crystal  symmetry  theory  remark  result
NaYMgWO₆  P2₁, #4  r2SCAN  -  high-frequency relative permittivity 3.94; lattice contribution to the permittivity ε_latt 11.8; n 1.98; optical anisotropy Δn 0.064; sub-bandgap reflectance 0.109; αel 13.5 Å³ per formula unit
AgMg₂GaTe₄  I4̄2m, #121  HSE06  -  high-frequency relative permittivity 6.44; n 2.54; optical anisotropy Δn 0.040; sub-bandgap reflectance 0.189; αel 39.1 Å³ per formula unit
BaSnTe₂  P2₁/c, #14  r²SCAN and r²SCAN+rVV10  -  high-frequency relative permittivity 9.29; lattice contribution to the permittivity ε_latt 8.38; n 3.05; optical anisotropy Δn 0.298; sub-bandgap reflectance 0.256; αel 26.2 Å³ per formula unit
Co(SO₄)F  P1̄, #2  HSE06  -  high-frequency relative permittivity 3.53; n 1.88; optical anisotropy Δn 0.121; sub-bandgap reflectance 0.093; αel 9.18 Å³ per formula unit
Ca₂YAgS₄  P2/m, #10  HSE06  -  high-frequency relative permittivity 5.33; n 2.31; optical anisotropy Δn 0.045; sub-bandgap reflectance 0.156; αel 25.1 Å³ per formula unit
Y₄N₂Te₂Se  C2/m, #12  r2SCAN  -  high-frequency relative permittivity 8.20; lattice contribution to the permittivity ε_latt 17.4; n 2.86; optical anisotropy Δn 0.342; sub-bandgap reflectance 0.233; αel 36.8 Å³ per formula unit
CaAl6(SO4)4(OH)12  R-3m  HSE06  -  high-frequency relative permittivity 2.51; n 1.59; optical anisotropy Δn 0.017; sub-bandgap reflectance 0.051; αel 36.8 Å³ per formula unit
Mg3ZnO4  P4/mmm  HSE06  -  high-frequency relative permittivity 3.31; n 1.82; optical anisotropy Δn 0.014; sub-bandgap reflectance 0.084; αel 7.82 Å³ per formula unit
ZnHfF₆  Fm3̄m, #225  HSE06  -  high-frequency relative permittivity 2.00; n 1.41; optical anisotropy Δn 0.000; sub-bandgap reflectance 0.029; αel 7.70 Å³ per formula unit
Ga₂V₃O₈  C2/c, #15  r²SCAN+U and HSE06  -  high-frequency relative permittivity 4.60; lattice contribution to the permittivity ε_latt 10.0; n 2.14; optical anisotropy Δn 0.167; sub-bandgap reflectance 0.132; αel 18.2 Å³ per formula unit
Ba3As2O6  P-1  r2SCAN  -  high-frequency relative permittivity 3.55; lattice contribution to the permittivity ε_latt 10.6; n 1.88; optical anisotropy Δn 0.029; sub-bandgap reflectance 0.094; αel 22.8 Å³ per formula unit
BaIrSbO₆  P312, #149  HSE06  -  high-frequency relative permittivity 4.16; n 2.04; optical anisotropy Δn 0.353; sub-bandgap reflectance 0.117; αel 17.2 Å³ per formula unit
CdBe2Se3  Fdd2  HSE06  -  high-frequency relative permittivity 5.84; n 2.42; optical anisotropy Δn 0.047; sub-bandgap reflectance 0.172; αel 18.1 Å³ per formula unit
thortveitite-type Zn₂P₂O₇  -  r2SCAN  -  high-frequency relative permittivity 3.04; lattice contribution to the permittivity ε_latt 11.2; n 1.74; optical anisotropy Δn 0.030; sub-bandgap reflectance 0.074; αel 11.4 Å³ per formula unit
K2Li(NH2)3  P42/m  HSE06  -  high-frequency relative permittivity 2.45; n 1.56; optical anisotropy Δn 0.023; sub-bandgap reflectance 0.049; αel 10.6 Å³ per formula unit
BaMoF₇  P2₁/m, #11  r²SCAN+U and HSE06  has imaginary modes  high-frequency relative permittivity 2.50; n 1.58; optical anisotropy Δn 0.034; sub-bandgap reflectance 0.051; αel 10.3 Å³ per formula unit; largest ωLO among the polar modes 667 1/cm
Rb₃ScF₆  Fm3̄m, #225  r2SCAN  has imaginary modes  high-frequency relative permittivity 2.04; n 1.43; optical anisotropy Δn 0.000; sub-bandgap reflectance 0.031; αel 12.1 Å³ per formula unit; largest ωLO among the polar modes 557 1/cm
Gd₃NCl₆  P1̄, #2  HSE06  -  high-frequency relative permittivity 3.59; n 1.90; optical anisotropy Δn 0.053; sub-bandgap reflectance 0.096; αel 26.9 Å³ per formula unit
Rb₃As  P6₃/mmc, #194  HSE06  -  high-frequency relative permittivity 6.34; n 2.52; optical anisotropy Δn 0.204; sub-bandgap reflectance 0.186; αel 25.5 Å³ per formula unit
Y₂(SeO₃)₃  P1̄, #2  HSE06  -  high-frequency relative permittivity 3.17; n 1.78; optical anisotropy Δn 0.130; sub-bandgap reflectance 0.079; αel 21.5 Å³ per formula unit
YCuHfS₄  Imma, #74  HSE06  -  high-frequency relative permittivity 7.09; n 2.66; optical anisotropy Δn 0.099; sub-bandgap reflectance 0.206; αel 24.1 Å³ per formula unit
Sn₂SeS₃  Cm, #8  r²SCAN and r²SCAN+rVV10  -  high-frequency relative permittivity 7.27; lattice contribution to the permittivity ε_latt 6.67; n 2.70; optical anisotropy Δn 0.465; sub-bandgap reflectance 0.211; αel 23.2 Å³ per formula unit
C2H4Ba2F2O6S2  P21/c  r²SCAN and r²SCAN+rVV10  -  high-frequency relative permittivity 2.57; lattice contribution to the permittivity ε_latt 4.28; n 1.60; optical anisotropy Δn 0.036; sub-bandgap reflectance 0.053; αel 18.9 Å³ per formula unit
TaO(PO4)  Cc  HSE06  -  high-frequency relative permittivity 3.47; n 1.86; optical anisotropy Δn 0.252; sub-bandgap reflectance 0.091; αel 9.59 Å³ per formula unit
Ca₃Mn₂O₈  R3̄m, #166  HSE06  -  high-frequency relative permittivity 3.89; n 1.97; optical anisotropy Δn 0.016; sub-bandgap reflectance 0.107; αel 18.8 Å³ per formula unit
Cs₂Pd₃Se₄  Fmmm, #69  HSE06  -  high-frequency relative permittivity 6.38; n 2.52; optical anisotropy Δn 0.488; sub-bandgap reflectance 0.187; αel 38.9 Å³ per formula unit
RbNi(CN)₂Br  I4/mmm, #139  r²SCAN and HSE06  has imaginary modes  high-frequency relative permittivity 3.03; n 1.74; optical anisotropy Δn 0.032; sub-bandgap reflectance 0.073; αel 13.8 Å³ per formula unit; largest ωLO among the polar modes 2202 1/cm
LaPd₂F₈  C2/m, #12  HSE06  -  high-frequency relative permittivity 3.11; n 1.76; optical anisotropy Δn 0.220; sub-bandgap reflectance 0.076; αel 16.1 Å³ per formula unit
BaBiRuO₆  P312, #149  r²SCAN and HSE06  -  high-frequency relative permittivity 5.04; lattice contribution to the permittivity ε_latt 10.1; n 2.24; optical anisotropy Δn 0.608; sub-bandgap reflectance 0.147; αel 20.1 Å³ per formula unit
Ca₂H₃Br  P3̄m1, #164  r2SCAN  -  high-frequency relative permittivity 4.38; lattice contribution to the permittivity ε_latt 9.07; n 2.09; optical anisotropy Δn 0.126; sub-bandgap reflectance 0.125; αel 11.4 Å³ per formula unit
ZnNi9O10  P-1  r²SCAN+U and HSE06  -  high-frequency relative permittivity 5.01; lattice contribution to the permittivity ε_latt 7.52; n 2.24; optical anisotropy Δn 0.005; sub-bandgap reflectance 0.146; αel 25.2 Å³ per formula unit
Tl₅Nb₂S₄Br₉  Immm, #71  HSE06  -  high-frequency relative permittivity 5.01; n 2.24; optical anisotropy Δn 0.159; sub-bandgap reflectance 0.146; αel 78.3 Å³ per formula unit